Computed values

PBEsol on HSE06 geometries run on monoclinic ZrO2 (P21/c, no. 14), interstitial H neighboring interstitial H, spin-1/2 center with charge +1 and roughly C1 symmetry (remark: this charge is never the stable one) finished: total spin population on the H atoms = 0.01 electrons, total spin population on the O atoms = 0.31 electrons, total spin population on the Zr atoms = 0.68 electrons
DD-PBE0 on HSE06 geometries run on beta-Si3N4, interstitial H neighboring interstitial O, spin-1/2 center with charge 0 and roughly C1 symmetry (remark: this charge is never the stable one) finished: total spin population on the H atoms = 0.02 electrons, total spin population on the N atoms = 0.39 electrons, total spin population on the O atoms = 0.60 electrons, total spin population on the Si atoms = -0.01 electrons
r2SCAN on HSE06 geometries run on HfZrO4 (Pc, no. 7), O-site vacancy neighboring interstitial H, polar o-phase, (001) planes stacked Hf/Zr/Hf/Zr, q = -2, spin state S = 1/2, O site with a first shell of 1 Hf + 2 Zr at d_avg = 2.11 Å, local symmetry ~C1 finished: total spin population on the H atoms = 0.11 electrons, total spin population on the Hf atoms = 0.03 electrons, total spin population on the O atoms = 0.21 electrons, total spin population on the Zr atoms = 0.65 electrons
PBEsol on HSE06 geometries run on bixbyite In2O3 (Ia-3), interstitial H next to interstitial O, charge 0, spin 1/2, about C1 symmetry (remark: this charge is never the stable one) finished: total spin population on the H atoms = 0.00 electrons, total spin population on the In atoms = -0.01 electrons, total spin population on the O atoms = 1.01 electrons
PBEsol on HSE06 geometries run on sinoite (Si2N2O), N-site vacancy neighboring interstitial H, spin-1/2 center with charge -1 and roughly C1 symmetry (remark: this charge is never the stable one) finished: total spin population on the H atoms = 0.12 electrons, total spin population on the N atoms = 0.20 electrons, total spin population on the O atoms = 0.06 electrons, total spin population on the Si atoms = 0.61 electrons